Calculated properties

## RbAl(SO4)2 (P-3m1), n-type carriers
r2SCAN with spin–orbit coupling results
Seebeck coefficient S at room temperature and doping concentration 1e+18 cm⁻³: -410 μV K⁻¹
Seebeck coefficient S at room temperature and doping concentration 1e+19 cm⁻³: -219 μV K⁻¹
Seebeck coefficient S at room temperature and doping concentration 1e+20 cm⁻³: -72 μV K⁻¹

## AgP2 (P21/c), holes
r2SCAN with spin–orbit coupling results
remark: The undoped crystal's own electrons and holes change the coefficient by 10 μV/K or more up to 10¹⁸ per cm³ at 900 K, and the second set's often at heavier doping and lower temperature too. Those values hang on the gap, and on giving electrons and holes the same relaxation time. r2SCAN usually makes a gap too narrow. HSE06 gives these bands a gap of 1.23 eV
Seebeck coefficient S at room temperature and doping concentration 1e+18 cm⁻³: 395 μV K⁻¹
Seebeck coefficient S at room temperature and doping concentration 1e+19 cm⁻³: 205 μV K⁻¹
Seebeck coefficient S at room temperature and doping concentration 1e+20 cm⁻³: 80 μV K⁻¹
Seebeck coefficient S at room temperature and doping concentration 1e+21 cm⁻³: 46 μV K⁻¹